Crystal	Symmetry	Case	Functional	Remark	Result
hexagonal TaAl	P-6m2, no. 187	(11-20) face, 8.8 Å thick	r2SCAN	doubtful: it includes the strain energy of another functional's geometry	E_surf 2.24 J/m^2
Cd2SnO4	Fd-3m	neutral Cd vacancy, 28-atom cell, from the pure elements	r2SCAN	-	energy of formation 5.87 eV
AlCu	-	(100) film, about 11 Å thick	LDA	-	workfunction 4.80 eV
monoclinic TaNbO5	Pm, no. 6	N_O center (site 5 of 5), on 1 of 20 sublattice sites	MACE-MPA-0 (machine-learned potential)	doubtful	substitution energy 4.23 eV